formula	space group	case	expt.	method	remark	result
Au2Pt3	R-3m, no. 166	B interstitial	-	r2SCAN	-	B binding energy (one added atom) 1.03 eV; V(host + one B atom) − V(host) 9.3 Å³; M_tot(host cell + one B atom) − M_tot(host cell) 0.00 μB
Hf3Si4Se	I-4m2, no. 119	-	-	r2SCAN	-	net magnetization 0.00 Bohr magnetons per atom
Ga3In8Pd2Ni26MgN8	Pm, no. 6	-	-	r2SCAN	-	formation energy from the elements -0.16 eV per atom
Mg2Sn3Se8	P4332	-	-	HSE06	-	computed electronic band gap 1.20 eV
MgZn2WO6	R3	-	-	r2SCAN	-	net magnetization 0.00 Bohr magnetons per atom
Al2CuSe4	I-42m, no. 121	-	-	r2SCAN	-	net magnetization 0.00 Bohr magnetons per atom
Au3Cu4PbO12	Cmmm, no. 65	-	-	r2SCAN	-	modulus of rigidity (G) 58 GPa; Young's modulus of elasticity 156 GPa
BaPdO3	P63/mmc	-	-	an optimally tuned hybrid (PBE-based)	-	optimally tuned short-range exact-exchange fraction 20.8 %; quadratic spread of the Wannier function used to tune the functional 1.41 Å²
GaNi4Si7	P-43m, no. 215	temperature: 1200	-	PET-MAD	-	CTE anisotropy Δα (max − min over a, b and c) between 300 K and 1200 K, from MD using a universal MLIP 0.0 ppm/°C
Cs2GeO3	Cmcm, no. 63	-	-	HSE06	-	formation energy from the elements -1.71 eV per atom
SnGe4Si3	I-42m	-	-	r2SCAN+rVV10	-	bulk modulus B 78 GPa
Sn2Ir3O10	Cmmm	-	-	r2SCAN	-	ρ 9.63 g cm⁻³; energy relative to the most stable decomposition products 34 meV per atom; E_coh per atom 5.04 eV per atom; D(E_F) 0.29 per eV per atom
In3Zn2Pt4Ni7N2	P4/mmm, no. 123	-	-	r2SCAN	-	formation energy from the elements -0.28 eV per atom
(010) InPt surface	C2/m, no. 12	-	-	r2SCAN	-	E_vac − E_F 4.59 eV
Bi3GaO6	Cmc21	-	-	DD-RSH-CAM with spin-orbit coupling	-	computed electronic band gap 3.64 eV
Rb3SeS4	P-4c2, no. 116	-	-	r2SCAN+rVV10	-	atomic volume 35.2 Å³/atom
Ta2O5	C2/m, no. 12	-	-	r2SCAN	-	bulk modulus B 216 GPa
Sn2Zr2SbTe	P4/nmm, no. 129	-	-	r2SCAN	-	atomic volume 24.2 Å³/atom
Ti2Ru5OsAl4	P-3m1	(11-20) surface	-	r2SCAN	on (11−20), next to Os, Ru and Ti	activation barrier E_a for N2(ads) dissociation calculated with the r2SCAN functional 1.13 eV; transition-state (TS) energy for N2 splitting at the r2SCAN level -0.46 eV
Al3InN4	Pmn2_1, no. 31	-	-	HSE06	-	net magnetization 0.00 Bohr magnetons per atom
Zr3AlGeSiSe3	Pm, no. 6	-	-	r2SCAN	-	formation energy from the elements -1.16 eV per atom
Zn2MgCl6	I2_12_12_1, no. 24	-	-	r2SCAN+rVV10	-	bulk modulus B 15 GPa
Zn2Ni(BF4)2F6	R-3	-	-	DD-RSH-CAM with spin-orbit coupling	-	computed electronic band gap 6.80 eV
(010) Ti4Hf2AlBiO16 surface	P2/c, no. 13	-	-	band alignment in G0W0 (on r2SCAN's bands)	-	quasiparticle ionisation energy (IE) from G_0W_0 9.25 eV; E_vac − E_CBM (G0W0, most stable face) 5.84 eV
Ga2CdCaBaGeO8	Pc, no. 7	start: r²SCAN	-	G0W0 from r2SCAN	-	lowest direct r2SCAN+G0W0 bandgap 4.99 eV; minimum direct gap minus fundamental gap from G0W0 on top of r2SCAN 0.03 eV
AlInN2	Cm, no. 8	-	Al0.5In0.5N (alloy, wurtzite, P63mc): optical gap 2.56 eV (film, sputtered on sapphire, degenerate n-type 10^20-10^21 cm-3, Burstein-Moss shifted)	r2SCAN+rVV10	-	computed electronic band gap 1.78 eV
Th5La7Cs4Ge10Se14	P3m1, no. 156	-	-	r2SCAN	-	formation energy from the elements -1.48 eV per atom
InClF2	P3221	-	-	r2SCAN+rVV10	-	atomic volume 17.0 Å³/atom
Pt2Ni2H	R-3m, no. 166	-	-	r2SCAN	-	atomic volume 10.9 Å³/atom
Rb2GdScO4	P2/c	-	-	r2SCAN+rVV10	-	net magnetization 0.00 Bohr magnetons per atom
Zn5I2O12	P312, no. 149	-	-	r2SCAN	-	ρ 6.26 g cm⁻³; energy relative to the most stable decomposition products 67 meV per atom; E_coh per atom 3.25 eV per atom
D022 Pd3Nb	I4/mmm, no. 139	-	-	r2SCAN	-	ρ 11.21 g cm⁻³; energy relative to the most stable decomposition products -41 meV per atom; E_coh per atom 5.12 eV per atom; D(E_F) 0.46 per eV per atom